Simulation summary

rev-vdW-DF2 gives the reaction Rh(CH2CHCH2)3* + O* → Rh(CH2CHCH2)2(CH2CHCH)* + OH* on Rh(111) (remark: a lower path, on which other bonds change too, may exist) a breaking C-H bond distance at the TS of 1.42 Å, a H–O distance in the transition state, forming bond of 1.27 Å, a ν‡ (magnitude of the imaginary frequency, fixed slab) of 1418 cm-1, a net adsorbate charge at the transition state from Bader analysis of -0.38 e and an E_ZPE(TS) − E_ZPE(IS) of -0.16 eV. r2SCAN+rVV10 predicts that the reaction [C4H10O2Si]H* + RuO4 → [C4H10O2Si]ORuO2(OH)* at a full inhibitor layer of butyltrihydroxysilane (bound by Si(nBu)(OH)3 + H* → SiC4H11O2* + H2O; 2.8 per nm²) on amorphous SiO2 with 4.1 OH per nm² (1.45 nm² cell) (remark: one patch of a glass that a learned potential made; the slab has a lower form) has a Bader atomic charge of the C atom taking part in the reaction, at the transition state of -0.82 e and a Bader atomic charge of the H atom taking part in the reaction, at the transition state of 0.41 e. CCSD(T)//ωB97X-D3(BJ) gives the gas-phase dissociative electron attachment e⁻ + BCl(NEtMe) → B(NEtMe) + Cl⁻ (remark: not checked against measurements) a 0 K thermochemical threshold energy of 0.12 eV. HSE06 ΔSCF on r2SCAN+rVV10 geometries predicts that a surface Ta atom (bonded to 6 O; 2.8 Å below the surface's top heavy atom; one of 3 alike) of amorphous Ta2O5 with a surface OH density of 4.7 nm⁻² (remark: its lab check passed, but had no case like this; one small patch, and a learned potential made the glass; the surface is metastable, as it has a lower form; less sure for a transition metal in a compound) has a Ta 4f7/2 chemical shift referenced to the substrate's own Ta 4f7/2 line of -0.22 eV.